Formula; Symmetry; Method; Elastic tensor component C33 [GPa]; Elastic tensor component C44 [GPa]; Voigt-Reuss-Hill Poisson ratio ν_VRH; Longitudinal sound speed in the polycrystalline material [km/s]; Polycrystalline transverse sound velocity [km/s]; θD from the mean sound velocity [K]
Bi2PdCaO6; R3; DFT-PBEsol; 113.7; 51.94; 0.342; 4.381; 2.147; 299.1